Cu<sub>8</sub>Au<sub>2</sub>Si (100) in C2/m, monoclinic, slab thickness = 6.3 Å by r2SCAN+SOC -> density of states within about 0.2 eV of the Fermi level 0.365 states/eV per atom
Nb2V2CN3 in P3m1, (11-20) surface, 5.8 Å film by HSE06 -> spin polarisation near the Fermi level -10.69 %, largest spin moment on one atom 1.361 μB
YFe4Sn6 in I-42m by r2SCAN -> lattice constant a 6.886 Å, lattice constant c 9.517 Å, density 7.539 g/cm³, mean distance to the nearest neighbour 2.607 Å, shortest distance between two atoms 2.415 Å
AlInScN<sub>3</sub> (010) in C2/c, monoclinic, slab thickness = 14.0 Å by r2SCAN -> mean distance to the nearest neighbour 2.074 Å, distance between the film's outermost nuclei 12.62 Å, shortest distance between two atoms 1.936 Å
NbRh5, (100) film, about 8 Å thick, with Ta for the outermost Nb by LDA -> theoretical band gap 0.0 eV
AlGa<sub>5</sub>N<sub>5</sub>As in Cm, monoclinic, substitutional carbon impurity at the nitrogen site (site 3 of 5), site fraction 1/15 by HSE06 -> density of states within about 0.4 eV of the Fermi level 0.019 states/eV per atom
GaIr<sub>2</sub>Sr<sub>2</sub>Si in P4mm, tetragonal, substitutional arsenic impurity at the silicon site, site fraction 1/4 by vdW-DF2 -> density of states within about 0.4 eV of the Fermi level 0.504 states/eV per atom
TaS<sub>2</sub> in R-3m, rhombohedral, substitutional gold impurity at the tantalum site, site fraction 1/8 by r2SCAN+rVV10 -> substitution energy 4.6 eV
ReLi<sub>5</sub>N<sub>4</sub> in Pmmn, orthorhombic, substitutional technetium impurity at the rhenium site, site fraction 1/4 by TASK -> onset of strong absorption (10 per μm) 3.585 eV, reflectance at 589 nm 15.74 %, refractive index at 589 nm 2.316, extinction coefficient at 589 nm 0.000, refractive index at 193 nm 1.888, extinction coefficient at 193 nm 1.234
ordered IrGa<sub>0.2</sub>Al<sub>0.8</sub> in P4/mmm, tetragonal, neutral iridium vacancy (site 2 of 3), pure-element reservoirs, 40-atom supercell by r2SCAN -> formation energy 1.4 eV
Cs2PoI6 in Fm-3m, (111) surface, 20.3 Å film by HSE06 -> surface energy 0.0 J/m2
SnAuAg in F-43m, cubic by HSE12s -> density of states within about 0.4 eV of the Fermi level 0.338 states/eV per atom
Zn<sub>6</sub>AgPt<sub>5</sub> (010) in Cmmm, orthorhombic, slab thickness = 18.0 Å by r2SCAN -> surface energy 1.7 J/m2
InSbO<sub>3</sub> in R3m, rhombohedral, substitutional germanium impurity at the antimony site, site fraction 1/7 by PBEsol -> substitution energy 1.1 eV
Pd5CuSn2 in Pbam, neutral Sn-on-Pd antisite (site 2 of 3), 32-atom cell by HSE06 -> density of states within about 0.4 eV of the Fermi level 0.326 states/eV per atom
YAu4Sn in P4/mmm by PET-OMat-S (machine-learned potential) -> shear modulus (Hill average) 26.85 GPa, Young's modulus (Hill average) 73.10 GPa, elastic constant C11 110.7 GPa, elastic constant C12 76.16 GPa, elastic constant C13 64.33 GPa, elastic constant C33 168.4 GPa
orthorhombic Cu<sub>2</sub>GeSe<sub>3</sub> in Imm2, orthorhombic, substitutional aluminum impurity at the germanium site, site fraction 1/5 by PBEsol (remark: doubtful: it relaxed to a cell whose proportions differ from the given one's by over 8%) -> density of states within about 0.4 eV of the Fermi level 0.245 states/eV per atom
Al<sub>4</sub>PtCeGe<sub>2</sub> in R-3m, rhombohedral by r2SCAN (remark: doubtful: the cell isn't fully relaxed) -> density of states within about 0.4 eV of the Fermi level 0.610 states/eV per atom, spin polarisation near the Fermi level 65.64 %, largest spin moment on one atom 0.929 μB
Ga<sub>2</sub>Mg<sub>4</sub>N (110) in I4<sub>1</sub>/amd, tetragonal, slab thickness = 6.0 Å by r2SCAN -> work function 3.5 eV
Ni<sub>5</sub>Rh<sub>4</sub> (100) in I4/mmm, tetragonal, slab thickness = 15.5 Å by r2SCAN -> work function 4.3 eV
ordered Ta<sub>0.25</sub>Nb<sub>0.75</sub>O<sub>2</sub> in Immm, orthorhombic by MACE-MPA-0 (machine-learned potential) -> lowest optical phonon at the zone centre (negative if imaginary) 74.38 cm⁻¹
CsBi2Br7 in P-1, neutral Br vacancy (site 4 of 7), 40-atom cell, from the pure elements by HSE06 -> formation energy 2.3 eV
Ra<sub>2</sub>TeF<sub>2</sub> in I4/mmm, tetragonal by HSE06 -> theoretical smallest direct gap 3.302 eV
AgLaCaSi<sub>3</sub> in Fmmm, orthorhombic by PBEsol -> density of states within about 0.4 eV of the Fermi level 0.360 states/eV per atom
CrVNb<sub>2</sub> in C2, monoclinic by HSE06 -> density of states within about 0.4 eV of the Fermi level 0.664 states/eV per atom, energy of mixing from V3Cr and Nb3Cr in the Immm structure 23.11 meV/atom
MnCa<sub>2</sub>Br<sub>6</sub> in P-31m, trigonal, neutral bromine vacancy, 27 atoms per supercell by HSE06 -> theoretical widest gap near the Fermi level 2.604 eV, theoretical gap between filled and empty levels 1.400 eV, net spin moment of the cell 14 μB, largest spin moment on one atom 4.578 μB
TiInCu<sub>3</sub>Se<sub>4</sub> in P-43m, cubic by rMS-RPBEl -> formation energy -0.4 eV/atom
R-Nb<sub>2</sub>O<sub>5</sub> by PBEsol -> formation energy -2.7 eV/atom; vs experiment: Nb2O5 (phase not stated): formation enthalpy -1940 kJ/mol (298 K)
PbSn<sub>3</sub>Fe<sub>2</sub> in Fmm2, orthorhombic by PBEsol -> net magnetic moment 0.5 μB/atom
MgAgSn in F-43m, (110) surface, 4.6 Å film by LDA (remark: doubtful: it includes the strain energy of another functional's geometry) -> surface energy 0.9 J/m2
Na3BrI2 in I4/mmm, (110) surface, 15.7 Å film by PBEsol -> surface energy 0.1 J/m2
ZnMn<sub>4</sub>Ta in F-43m, cubic by HSE06 (remark: doubtful) -> largest spin moment on one atom 2.495 μB